Calculated properties

Si, N_Si-Zn_Si, charge 0, spin 1/2, about Cs symmetry, nucleus: Si with 3 Si at 2.32 to 2.36 Å and 1 Zn at 2.48 Å, with the most spin, mean of 2 alike by DD-PBE0 on HSE06 geometries => local spin population from Voronoi analysis 0.147 electrons
4H-SiC, Wᵢ defect, 4H polytype, charge +1, spin 1/2, about C3v symmetry, nucleus: Si with 4 C at 1.77 to 2.05 Å and 1 W at 2.21 Å, 2.21 Å from the atom with the most spin, mean of 3 alike by r²SCAN on HSE06 geometries => local spin population from Voronoi analysis 0.020 electrons
monoclinic HfO₂, Fe_Hf defect, charge +2, spin 3, about C1 symmetry, nucleus: Fe with 6 O at 1.80 to 2.21 Å, part of the defect and with the most spin by DD-PBE0 on HSE06 geometries (remark: a lower, rearranged state exists) => local spin population from Voronoi analysis 3.577 electrons